DFT results

HfTi5N6 in P-6m2
functional: r2SCAN-L
ΔE$_{f}$: -1.76 eV/atom

CaHfO$_{3}$ (calcium hafnate) in C2/m, no. 12
functional: r2SCAN
ΔE$_{f}$: -3.56 eV/atom
measured: CaHfO3 (Pnma): formation enthalpy = -3.687 eV/atom (298 K)